Computed values

| Compound | Symmetry | System | Functional | Remark | Result |
|---|---|---|---|---|---|
| hexagonal ZnO (P63mc) in which Sr substitutes for 1.39% of the Zn (dopant concentration 5.9×10²⁰ cm⁻³) | - | periodic array of neutral dopants, at the undoped r2SCAN lattice, no spin-orbit coupling | LAK on r²SCAN geometries | not checked against measurements | calculated band gap Eg of the undoped host 1.463 eV; calculated E_LUMO − E_HOMO of the doped cell over the sampled k-points 1.500 eV |
| interstitial H near the Si(001)/HfSiO4 interface | - | 0.1 Å into the amorphous HfSiO4 from interface 2, the lower (001) face of Si against HfSiO4, bonded to 2 Si at charge +1, bonded to 1 Si at charge -1 | HISS | one site in one model; a metastable level in HSE06; the same calculation in HSE06 missed its lab check | Fermi energy relative to the Si VBM at which charge states +1 and 0 are equally stable 0.93 eV; Fermi energy relative to the Si VBM at which charge states 0 and -1 are equally stable 1.06 eV |
| beta-silicon nitride | - | Ir at the Si position, charge -1, spin 1, about Cs symmetry, nucleus: Si with 4 N at 1.66 to 1.73 Å, 3.17 Å from the atom with the most spin | HSE | the ground state is unsure; the isotropic part lacks core polarization | ²⁹Si principal hyperfine coupling constant (smallest in magnitude) -0.68 MHz; intermediate-magnitude principal value of the ²⁹Si hyperfine tensor -2.04 MHz; largest-magnitude principal value of the ²⁹Si hyperfine tensor -2.98 MHz |
| hafnium at the coincidence-lattice interface of copper (111) with the aluminum-terminated (0001) face of α-phase Al2O3 | - | one solute atom per 0.72 nm², matched at 13:4 surface cells, rotated by 13.9°, Al2O3 strained by -4.2% and -4.2% | r²SCAN | this method missed its lab check; an idealized interface, with no sites tried inside the Al2O3; the cell's two interfaces act on each other across the thin layer; the fracture surfaces are metastable | Rice-Wang change in cleavage work per impurity atom (negative when embrittling), impurity left on the Cu side of the cleaved interface 1.38 eV; work of separation with solute minus that without, per area (solute on the Cu side of the fracture) 0.31 J m-2 |
| a-InGaZnO (In:Ga:Zn = 2:3:1) | - | O atom (bonded to 1 In, 2 Ga and 1 Zn at 1.89 to 2.19 Å), defect-free, quenched sample 5 | r²SCAN | such values missed their lab check; a learned potential made the glass | ¹⁷O quadrupolar coupling constant C_Q 4.31 MHz; η (EFG) 0.40 |
| rutile germania | - | C at the O position, with the pure elements as reservoirs | HSE | not checked against measurements | equilibrium charge state for a mid-gap Fermi level 2 e; formation energy E_f of the defect with charge +4 for a Fermi level at the top of the valence band -0.04 eV; formation energy E_f of the defect with charge +2 for a Fermi level at the top of the valence band 3.68 eV |
| amorphous InGaZnO4 surface with OH at an areal density of 6.9 nm⁻² | - | O atom (in Cl2HOTi; bonded to H and Ti, and to Ga of the surface) of the adsorbed product of the step O-TiCl3* + H2O → O-TiCl2(OH)* + HCl (earlier: TiCl4 binds at O-H and loses Cl as HCl), coverage 0.86 per nm² | r²SCAN ΔSCF on r²SCAN+rVV10 geometries | not checked against measurements; one small patch, and a learned potential made the glass; the surface is metastable, as it has a lower form; the product may have lower forms | O 1s core-level shift with respect to O bound to 2 H atoms in gaseous H2O -2.59 eV; ΔBE_initial(O 1s) vs. O bonded to 2 H in H2O(g) 0.51 eV; final-state relaxation contribution to the O 1s chemical shift from oxygen bonded to 2 hydrogen atoms in the free H2O molecule -3.10 eV |
| ε-TaN(10-11), N termination, with F in a subsurface interstitial site | - | the most weakly bound atom of an adsorbed layer of 9.5 F atoms/nm² (8 per cell), with the others left on the surface, most stable site 2.15 to 4.3 Å deep | BEEF-vdW on rescaled rev-vdW-DF2 geometries | the same calculation in rev-vdW-DF2 missed its lab check on pure metals | E_rel with respect to F_ads 2.69 eV |
| 2H-molybdenum disulphide | P63/mmc, #194 | complex of Re at the Mo position and C at the S position, 2H polytype, at the measured lattice, charge +1, Cs symmetry | GGA-PBEsol | - | C-Re bond distance at the defect site 2.003 Å |
| Ru substituting for Co at the coincidence interface of Si-terminated CoSi2(111) with Si-terminated 3C-SiC(111) | - | one solute atom per 1.10 nm², matched at 9:13 surface cells, rotated by 13.9°, SiC strained by 1.5% and 1.5% | RPBE | the same calculation in r2SCAN missed its lab check; an idealized interface, with no sites tried inside the SiC; includes a transfer of charge that parted faces wouldn't have | change in Griffith work of interfacial separation per solute atom (Rice-Wang, negative if embrittling), solute on the SiC fracture surface 1.49 eV |
| amorphous In-Zn oxide (In:Zn = 1:1) | - | O atom (bonded to 1 In and 3 Zn; 3.87 Å from the defect) at an O vacancy (charge 0; the missing O was bonded to 1 In and 3 Zn; nearest metals In at 1.5 Å, Zn at 1.9 Å, Zn at 2.2 Å, Zn at 2.9 Å and Zn at 3.3 Å) | HSE06 on r²SCAN geometries | such values missed their lab check; a learned potential made the glass; the sign means little, as η is near 1 | ¹⁷O quadrupolar coupling constant C_Q 3.05 MHz |
| heavily cerium-doped ZnO (P63mc, 2.78% of the zinc replaced, 1.2×10²¹ dopant atoms/cm³) | - | periodic array of neutral dopants, at the undoped r2SCAN lattice, site symmetry m, no spin-orbit coupling | r²SCAN | not checked against measurements; another form is close in energy, and other methods may prefer it | EF − EC (undoped host with the same number of electrons in jellium) 1.222 eV |
| Ge–Si bond scission in GeH(SiH3)(OH)-SiH3, a molecular model of SiGe, via acidic hydrolysis with H3O⁺ in water | - | 3 further explicit waters, etchant at 1 mol/L, direct path with no adduct | r²SCAN-D4/SMD//B3LYP-D4 | this method missed its lab check; the change with temperature is unreliable; a structure keeps a stray imaginary mode; probably too high, as the hydronium must stay beside the bond; ωB97M-V's barriers for Ge and SiGe are far above those from measured etch rates | common logarithm of the transition-state theory (TST) rate per bond per second in 1 molar etchant at 80 °C -15.0; common logarithm of the transition-state theory (TST) rate per bond per second in 1 molar etchant at 160 °C -11.5 |
| 4H-SiC | P63mc | interstitial C next to interstitial O, net spin 1 μB at charge +1 and 0 μB at charge 0 | DD-r²SCAN | such values missed their lab check | Franck–Condon energy EFC in final charge state +1, from the ground-state geometry of initial charge state 0 0.93 eV; Huang–Rhys factor for lattice relaxation after the charge-state change 0 → +1, evaluated in charge state +1 22; effective phonon frequency ħΩ for charge state +1 in the +1/0 configuration coordinate diagram 40 meV; Franck–Condon energy EFC in final charge state 0, from the ground-state geometry of initial charge state +1 0.65 eV; Huang–Rhys factor for lattice relaxation after the charge-state change +1 → 0, evaluated in charge state 0 11; effective phonon frequency ħΩ for charge state 0 in the +1/0 configuration coordinate diagram 53 meV |
| elementary step H2* + Br* → HBr* + H* on Mo5Si3(110) with Si termination | - | - | harmonic transition-state theory on RPBE//rev-vdW-DF2 | DFT didn't follow the whole path | log10 of the forward reaction rate per site in s⁻¹ at unit coverages and 200 °C -5.3; log10 of the forward reaction rate per site in s⁻¹ at unit coverages and 300 °C -2.8; log10 of the forward reaction rate per site in s⁻¹ at unit coverages and 400 °C -1.0; common logarithm of the rate constant of the back reaction in s⁻¹ per site, at 300 °C and unit coverages 7.7 |
| additional nickel atom in the amorphous Zn2SiO4 matrix | - | mean over cells' lowest sites | HSE06 on r²SCAN geometries | not checked against measurements; a learned potential made the glass | (+2/+3) thermodynamic transition level above the valence band edge 0.35 eV; (+1/+2) thermodynamic transition level above the valence band edge 3.21 eV |
| interface-adjacent H interstitial in the HfO2/GaN(0001) heterostructure | - | 1.1 Å into the amorphous HfO2 from interface 1, the Ga face, (0001), of GaN against HfO2, bonded to 1 O at charge +1, bonded to 1 Ga + 1 Hf at charge -1 | HSE | one site in one model; the H stays a proton, with its electrons on the stack's own atoms; this method missed its lab check | 177Hf isotropic hyperfine interaction at the main spin-bearing atom, charge state 0 288.9 MHz |
| the reaction Mo(HN(CH3)2)(N(CH3)2)3N* → Mo(N(CH3)2)3N* + HN(CH3)2* on Mo/N-terminated β-Mo2N(001) | - | - | harmonic transition-state theory on RPBE//rev-vdW-DF2 | only an estimate, as no saddle converged | log10 of the forward rate constant in s⁻¹ at 200 °C 9.5; log10 of the forward rate constant in s⁻¹ at 300 °C 10.4; log10 of the forward rate constant in s⁻¹ at 400 °C 11.1; common logarithm of the rate constant of the back reaction in s⁻¹ per site, at 300 °C and unit coverages -12.4 |
| ZrSiO4 | I41/amd | F on O's site next to a vacancy of O, charge 0, spin 1/2, about Cs symmetry, nucleus: Si with 2 O at 1.68 Å, with the most spin | HSE | this charge is never the stable one | ∫(ρ↑ − ρ↓) dV over the atom's Voronoi cell 0.348 electrons; local s-channel spin population (PAW-sphere projection) 0.002 electrons; p contribution to the site's PAW-sphere spin magnetisation 0.131 electrons; atomic d spin population ρd (PAW sphere) 0.014 electrons |
| Cl at the Σ3 symmetric tilt GB (coherent twin, plane (112), axis [1-10]) in bcc W | - | substituting for W, 8.13 solute atoms per nm² | r²SCAN | the solute changed the boundary's structure | shortest Cl-W contact 2.47 Å; closest Cl-Cl approach 2.74 Å; Bader partial charge on the Cl solute -0.75 e; extra boundary-normal displacement of the grains compared with the clean boundary (positive = expansion) 0.01 Å |
| near-interface O vacancy in SiO2/Si(001) | - | 1.3 Å into the amorphous SiO2 from interface 1, total charge 0, reaction: Si-Si + HF → Si-F + H-Si | r²SCAN+rVV10 | one path at one site in one model; not checked against measurements | Ea,fwd 1.47 eV; reverse activation energy 2.93 eV; reaction energy, ΔE -1.46 eV |
| [Sn(CH2N5)(CH3N5)(OH)] in aqueous solution | - | distorted trigonal pyramidal, singlet, ligand bound by 2 ring N, protonated at ring N; ligand, in any protonation state: 5-aminotetrazolate | B3LYP-D4/C-PCM with no outer waters | - | shortest bond length from Sn to the ligand's ring N 2.252 Å; longest bond length from Sn to the ligand's ring N 2.340 Å; d(Sn–OH) 2.103 Å |
| aqueous cleavage of the Si-N bond of Si(SiH3)(NH2)2-NHSiH3 (a cluster model of silicon-rich nitride) by water (helped by H3PO4) | - | 3 further explicit waters, etchant at 1 mol/L, associative path | ωB97M-V/SMD//B3LYP-D4 | this method missed its lab check; probably overstates the barrier, as another protonated group would leave first; another of the molecules may react from a side branch more easily; ωB97M-V's Si-N barriers are far below those from measured etch rates | gas-phase electronic component of the free-energy barrier at 25 °C 156.9 kJ/mol; implicit-solvent correction to the activation free energy at 25 °C -115.5 kJ/mol; vibrational zero-point term in the activation Gibbs energy at T = 25 °C -3.6 kJ/mol; thermal enthalpy contribution to the Gibbs free energy of activation at 25 °C -6.5 kJ/mol; entropy term (-TΔS) of the free energy barrier at 25 °C 15.0 kJ/mol |
| a-In-Ga-O (cation ratio In:Ga = 1:5) | - | Ga atom (with a share of the trapped electrons; neighbours O at 1.80, 1.92 and 2.10 Å; nearest metal Ga at 2.45 Å; 1.82 Å from the defect) at an O vacancy holding one H (charge -1; as H on metal; the missing O was bonded to 1 In and 2 Ga; nearest metals Ga at 1.3 Å, Ga at 1.8 Å, In at 2.4 Å, Ga at 3.1 Å and Ga at 3.6 Å) | LAK ΔSCF on r²SCAN geometries | not checked against measurements; a learned potential made the glass; the structure isn't a minimum in HSE06; it may ionize in a larger cell; metals trap two of the electrons, and in HSE06 such forms are almost never as stable as charge +1; without the cell's charged background, about 0.2 eV higher per unit of positive charge | XPS chemical shift ΔEb of the Ga 2p level relative to its mean in the defect-free film -1.52 eV |
| cubic MgSe8Zn7 | F-43m, #216 | Pt at the Zn position, an ordered alloy, on the 4b site with 4 Se neighbours at a mean 2.47 Å | r²SCAN | this charge state isn't settled | QTAIM charge of the Pt atom with the defect in the +1 charge state 0.19 e |
| RuO2 | P42/mnm | cleavage on the (110) plane, rutile-type structure, cut between atomic planes 0.70 Å apart, with O outermost on both sides | PBEsol on rescaled r²SCAN geometries | not checked against measurements; alternating moments, which are left out, would lower it | unrelaxed work of separation (both surfaces combined) 3.13 J m-2; maximum traction under rigid separation (estimated at the r2SCAN peak-traction opening) 30.9 GPa |
| Mo(110), with half a layer of O in threefold hollows (2×1) | - | band of the symmetric Mo-O stretch of O bonded to three Mo (8 modes per cell), 1.1 nm² cell | r²SCAN+rVV10 | such values missed their lab check in r2SCAN+rVV10 | intensity-weighted mean harmonic frequency 600 cm-1 |
| Si2H6* → 2 SiH3* reaction on the silicon-terminated (111) surface of the C54 polymorph of TiSi2 carrying 10.3 CH3 nm⁻² | - | 1.36 nm² cell | rev-vdW-DF2 | this method missed its lab check on clean surfaces' barriers; the surface itself rearranges; the layer rearranges into a lower form than its reference; an adsorbed state may be short-lived; the layer has a lower arrangement that the search missed; the barrier may be too high, as the path starts above the reactants' lowest state; the program warned about an electronic state; counts from the reactant's rearranged layer; the top may be too high, as its layer is in a higher form than the reactant's; may include a further rebuilding of the surface; the barrier may be too low, as DFT didn't follow the whole path | Ea from the adsorbed reactant 3.50 eV |
| a-InGaZnO (In:Ga:Zn = 3:1:1) | - | O atom (neighbours In at 2.11 Å (which has 6 O), In at 2.11 Å (5 O), In at 2.17 Å (6 O), In at 2.58 Å (4 O); 3.72 Å from the defect) at an O vacancy holding one H (charge -1; as H on metal; the missing O was bonded to 2 In and 2 Zn; nearest metals Zn at 1.9 Å, In at 2.2 Å, In at 2.3 Å, Zn at 2.3 Å and Zn at 3.0 Å) | HSE06 ΔSCF on r²SCAN geometries | not checked against measurements; a learned potential made the glass; it may ionize in a larger cell; metals trap two of the electrons, and in HSE06 such forms are almost never as stable as charge +1; without the cell's charged background, about 0.2 eV higher per unit of positive charge | XPS chemical shift ΔEb of the O 1s level relative to its mean in the defect-free film -0.25 eV |
| Al/Ta co-substituted Pca2₁ Hf0.5Zr0.5O2 (Al on 6.25% of cation sites, Ta on 6.25% of cation sites) | - | (001) film at -2% biaxial strain, one quasi-random Hf14Zr14Al2Ta2O64 cell, uniform polarization reversal with oxygen crossing the cation planes, through Pbcm | r²SCAN+rVV10 | - | volume per cation site at the transition state 31.85 Å3; calculated energy band gap (at the transition state) 3.97 eV |
| clean Cu(111) surface after addition of 4.6 H/nm² | - | recoil ejection of CuH from the surface, kick along the outward normal to the group CuH as a whole with ligands that it shared with its neighbours, which has 9 Cu-Cu, 1 Cu-H and 2 H-Cu bonds to the surface and whose Cu lies 0.91 Å below the highest atom, 0.66 nm² cell at 0 K, one trajectory after a recoil of 5.276 eV | r²SCAN molecular dynamics | - | normal kinetic energy of CuH at 136.3 fs 0.55 eV |
| isolated Co atom adsorbed on the basal plane of single-layer 1T-PtS2 | - | - | r²SCAN+rVV10 | this method missed its lab check on metal adatoms | adatom adsorption energy, E_ads = E(slab+atom) − E(slab) − E(atom) -2.412 eV |